Computed values

ScInN2 (space group R-3m)
functional: DFT-PBE
remark: without LO-TO splitting
highest zone-center phonon frequency: 563 cm⁻¹